Crystal	Symmetry	Case	Functional	Remark	Result
elementary step NbF* + H* → Nb* + HF* on NbSi2(10-12) with Si termination	-	-	harmonic transition-state theory on r²SCAN+rVV10//rev-vdW-DF2	the same calculation in rev-vdW-DF2 missed its lab check on barriers; only an estimate, as no saddle converged	lg(kf/s⁻¹) at 200 °C, site-normalised, unit coverages -11.7; lg(kf/s⁻¹) at 300 °C, site-normalised, unit coverages -7.0; lg(kf/s⁻¹) at 400 °C, site-normalised, unit coverages -3.6
SiH3CH3 adspecies on the Si termination of NiSi2(111)	-	-	rev-vdW-DF2	this method missed its lab check on binding energies	harmonic ΔG_ads at 200 °C, 10 Pa 0.77 eV; harmonic ΔG_ads at 300 °C, 10 Pa 0.98 eV; harmonic ΔG_ads at 400 °C, 10 Pa 1.18 eV
reaction Mo(N(CH3)2)2* + H* → Mo(N(CH3)2)* + HN(CH3)2* on Si-terminated hexagonal MoSi2(10-11)	-	-	r²SCAN+rVV10//rev-vdW-DF2	the same calculation in rev-vdW-DF2 missed its lab check; a lower path, on which other bonds change too, may exist	barrier height from the separately adsorbed reactants 1.76 eV
isolated B⁰–Mo⁰ atom pair	-	lowest electronic state found, relative to the separate atoms	scalar-relativistic PBE0	not checked against measurements	interaction energy at a separation of 0.9 Å 56.50 eV; interaction energy at a separation of 1 Å 32.77 eV; interaction energy at a separation of 1.1 Å 18.72 eV; interaction energy at a separation of 1.2 Å 10.36 eV; interaction energy at a separation of 1.3 Å 4.858 eV; interaction energy at a separation of 1.4 Å 1.574 eV
B2 AlPd	Pm-3m	r2SCAN structure	HSE06 hybrid DFT	-	areal ballistic conductance for transport normal to the (001) plane 0.906 ×10¹⁵ S/m²; areal ballistic conductance for transport normal to the (110) plane 0.921 ×10¹⁵ S/m²; areal ballistic conductance for transport normal to the (111) plane 0.956 ×10¹⁵ S/m²
wurtzite ZnO with 2.08% of the anions replaced by Se	-	stress-free, Zn48O47Se cell	r²SCAN+rVV10	-	effective coordination number (ECN) of Zn 3.9; average bond length of Zn 1.971 Å; effective coordination number (ECN) of O 4.0; average bond length of O 1.970 Å; effective coordination number (ECN) of Se 4.0; average bond length of Se 2.336 Å
GaInO4Zn	P2/m	W-on-In substitution, with its cations ordered, on the In site with 6 O neighbours at a mean 2.19 Å, net spin 1 μB at charge +2 and 2 μB at charge +1	r2SCAN meta-GGA	one charge would lose its carrier to a band	ΔQ in the one-dimensional configuration coordinate diagram (+2/+1) 1.66 amu^½ Å; maximum atomic displacement between charge states +2 and +1 0.10 Å
O-O dimer formed by self-trapped holes (peroxide, defect charge +2) in an amorphous oxide with cation ratio In:Ga:Zn = 3:2:1	-	on atoms within a few Å of an O site at the top of the valence band, originally bonded to Zn at 1.89 Å, Zn at 1.95 Å, In at 2.00 Å	DD-PBE0	a learned potential made the glass; not checked against measurements, and a related check on crystals missed; a single hole may be bound too weakly; one site in one model; a lower form of another sort isn't counted	effective electron correlation energy (U) -0.95 eV
gaseous PbI2⁻	-	doublet, anion of: lead diiodide	ωB97X-D3(BJ)	-	stockholder (Hirshfeld) charge on Pb -0.11 e; net charge on each I atom from Hirshfeld population analysis -0.45 e; unpaired spin population on lead from Hirshfeld analysis 0.87; Hirshfeld spin population per I atom 0.07
adsorbed HCl on clean IrO2(110)	-	coverage 0.83 per nm², intact	r²SCAN+rVV10	the search probably missed a loosely bound state; distant slab atoms move, so it may depend on the cell's size; the thin slab distorts; at best metastable, as a reacted form is lower in r2SCAN+rVV10; a bond of the surface opens	E_def,surf 3.75 eV; energy cost of distorting the adsorbate from its free geometry to its adsorbed geometry 0.05 eV; interaction term of the adsorption energy, with adsorbate and surface in their deformed geometries -0.54 eV; E_ads,nl (nonlocal dispersion part of the adsorption energy) -0.24 eV; ΔZPE_ads 0.04 eV; harmonic wavenumber of the highest-frequency adsorbate mode 2050 cm-1
HfO2:Ca (Pca2₁, 3.12% cation-site substitution, 1.56% of O sites vacant for charge balance)	-	(001) film at +3% biaxial strain, one quasi-random Hf31CaO63 cell, single domain, axis 1 the long one and 3 along the polarization as counted from fluorite	r²SCAN+rVV10	not checked against measurements	elastic modulus C44 82 GPa; elastic modulus C55 45 GPa; elastic modulus C66 91 GPa
bare (001) face of TiSi2 in the C54 structure (Strukturbericht notation)	-	reaction MoCl5 → MoCl4* + Cl* at a full inhibitor layer of aniline (bound by aniline → C6H6N* + H*; 4.5 per nm²), 1.57 nm² cell	r²SCAN+rVV10	not checked against measurements; from a constrained structure, not a true saddle; other bonds change too; the inhibitors move aside, over an unknown barrier; the slab has a lower form; the top may be a constrained point on the way into the layer	ΔE‡ relative to the separated reactants 1.45 eV; ETS(inhibited) − ETS(uninhibited), each at its best site 8.70 eV